DFT results

Q: What does GFN1-xTB (tight binding) give for Ga2AlBP4 in Pm (-3% biaxial strain in the (001) plane)?
A: The ΔE vs. the undeformed cell is 18.94 meV per atom and the direction-averaged in-plane stress σip (positive for tension) is -5.341 GPa.

Task: estimate the PET-OMAD-S+D3(BJ) (machine-learned potential) result for Hg6 S2 Se3 Te1 in P3m1, trigonal ((0001)-plane biaxial strain: +1%).
Answer: ΔE vs. the undeformed cell 1.441 meV per atom and direction-averaged in-plane stress σip (positive for tension) 0.800 GPa

Task: estimate the PET-MAD-S 1.6 (machine-learned potential) result for CsCl-type RuSi (+3% biaxial (110) strain at constant perpendicular cell length).
Answer: ΔE vs. the undeformed cell 33.98 meV per atom and direction-averaged in-plane stress σip (positive for tension) 13.63 GPa

Task: estimate the GFN1-xTB (tight binding) result for Ge6 Si3 Sn5 in R3m, rhombohedral ((0001)-plane biaxial strain: -1.5%).
Answer: ΔE vs. the undeformed cell 4.089 meV per atom and direction-averaged in-plane stress σip (positive for tension) -1.704 GPa

Task: estimate the Tersoff (force field) result for ordered Ge0.7Si0.3 in R3m, rhombohedral ((0001)-plane biaxial strain: +3%).
Answer: ΔE vs. the undeformed cell 22.60 meV per atom and direction-averaged in-plane stress σip (positive for tension) 5.251 GPa

Q: What does DFT (PBEsol) give for Ge1 In2 O7 Si1 in Cm, monoclinic (+6.75% shear, axes [001] and [010])?
A: The ΔE vs. the undeformed cell is 12.62 meV per atom and the shear component of the stress tensor is 4.804 GPa.

Q: What does WC give for ordered Mg0.5Cd0.25Zn0.25O in P4/mmm, tetragonal ((100)-plane biaxial strain: -1%)?
A: The ΔE vs. the undeformed cell is 1.892 meV per atom and the direction-averaged in-plane stress σip (positive for tension) is -2.794 GPa.

Q: What does DFT (r2SCAN) give for cubic Rb2SiF6 in Fm-3m (+1% uniaxial strain along [001], other dimensions held)?
A: The ΔE vs. the undeformed cell is 0.171 meV per atom and the uniaxial normal stress (compression negative) is 0.334 GPa.

Task: estimate the r2SCAN+D3(BJ) result for CsSrBr3 in Pnma (+3% biaxial strain in the (001) plane) (remark: doubtful: it includes the strain energy of another functional's geometry).
Answer: ΔE vs. the undeformed cell 9.807 meV per atom

Task: estimate the DFT (PBEsol) result for TaMoCo2 in Cmmm (+3.6% shear strain between [001] and [100]).
Answer: ΔE vs. the undeformed cell 1.265 meV per atom and shear component of the stress tensor 0.859 GPa

Task: estimate the DFT (r2SCAN) result for AlBN2 in P3m1 (-4.5% biaxial strain in the (0001) plane).
Answer: ΔE vs. the undeformed cell 69.27 meV per atom and direction-averaged in-plane stress σip (positive for tension) -31.87 GPa

Task: estimate the PET-OMAD-S+D3(BJ) (machine-learned potential) result for ordered In0.5Ga0.5S in P-6m2, hexagonal (uniaxially strained by -1.5% along [1-100]).
Answer: ΔE vs. the undeformed cell 1.136 meV per atom and uniaxial normal stress (compression negative) -1.124 GPa